First-principles data

Q: What does r²SCAN+rVV10 give for a BiAgBa(101̄0) slab [P6₃/mmc, No. 194] (outermost layer Ag (out of AgBi), subsurface Bi (out of AgBi) and 2 Ba)?
A: The tensile surface stress averaged over directions is -0.1 N/m.

Q: What does r²SCAN+rVV10 give for an UP₂S₇(111) slab [Fddd, No. 70] (outermost layer 2 S, subsurface S)?
A: The tensile surface stress averaged over directions is -0.2 N/m.

Q: What does r2SCAN give for the (10-10) surface of DyCuSi [P63/mmc] (ending in half a plane of Dy over CuSi)?
A: The tensile surface stress averaged over directions is -0.1 N/m.

Task: estimate the r2SCAN result for the (010) surface of YPd [Cmcm] (ending in Y over Pd).
Answer: tensile surface stress averaged over directions 1.2 N/m

Task: estimate the r2SCAN result for a Sc₄YO(010) slab [Cmcm, No. 63] (outermost layer Y, subsurface Sc).
Answer: tensile surface stress averaged over directions 2.0 N/m

Task: estimate the r2SCAN result for a Pd₂Ca₃(112̄6) slab [R3̄, No. 148] (outermost layer Ca₃Pd, subsurface Ca₃Pd₄).
Answer: tensile surface stress averaged over directions 0.5 N/m

Task: estimate the r2SCAN result for a Pd₃B(101̄0) slab [P6₃22, No. 182] (outermost layer half a plane of Pd, subsurface Pd₂B).
Answer: tensile surface stress averaged over directions 1.3 N/m

Task: estimate the r2SCAN result for a Ti₆CN₂(001) slab [P4₂/mnm, No. 136] (outermost layer Ti₂N, subsurface Ti₂C).
Answer: tensile surface stress averaged over directions 0.0 N/m

Q: What does r2SCAN give for the (010) surface of Er3FeSi3 [C2/m] (ending in Er3FeSi3 over Er3FeSi3)?
A: The tensile surface stress averaged over directions is 1.2 N/m.

Q: What does r2SCAN give for the (31-1) surface of Ba2Ti3O8 [C2/m] (ending in O over O and Ti)?
A: The tensile surface stress averaged over directions is 0.5 N/m.

Task: estimate the r2SCAN result for the (0001) surface of Pr2O2Se [P-3m1] (ending in O over Pr) (remark: 4f levels left out).
Answer: tensile surface stress averaged over directions 3.6 N/m

Q: What does r2SCAN give for a Zn₆Mo(110) slab [Fm3̄m, No. 225] (outermost layer half a plane of Zn, subsurface MoZn₂)?
A: The tensile surface stress averaged over directions is 0.5 N/m.